With r2SCAN+rVV10, we obtain for one NH3 molecule in SiO₂ (amorphous, ordinary density, from bond switching) (at the bottleneck of one simulation cell, within a ring of 7 Si and 7 O, centered 2.33 Å from the nearest atom of the unperturbed glass, shortest contact H···O 1.99 Å) (remark: the glass is a bond-switching model) a jump distance of 3.9 Å, a maximum net displacement of a glass atom in the jump over the barrier of 0.6 Å, an Em of that single hop from its higher-energy site (coarser settings) of 0.78 eV and an activation energy for that single hop out of the deeper well (coarser computational settings) of 1.16 eV.